Calculated properties

r2SCAN+SOC gives orthorhombic As2 Ga1 Ge1 Ru4 Sr2 (space group Amm2, orthorhombic) a density of states within about 0.4 eV of the Fermi level of 0.477 states/eV per atom.